Simulation summary

Q: What does DFT (PBEsol) give for a neutral titanium antisite on the aluminum site in HfTi5AlC3 (R3m) (relative to the pure elements, supercell of 40 atoms)?
A: The energy of formation is 1.27 eV.

Task: estimate the SevenNet-l3i5 (machine-learned potential) result for platinum at the tungsten position in tungsten monoboride (C2/c) (sublattice concentration 1/14).
Answer: ΔE_sub 1.16 eV

Q: What does r2SCAN meta-GGA give for WFeCo2 (P4/mmm)?
A: The electronic DOS in a window of about ±0.4 eV centered on the Fermi energy is 0.760 states/eV per atom.

Q: What does r2SCAN+rVV10 give for Fe substituting for Co in ScCoSn4 (Fmmm) (1 in 4) (remark: doubtful: the cells may be in different spin or electronic states, so their differences needn't come from the stated change)?
A: The ΔE_sub is 0.28 eV.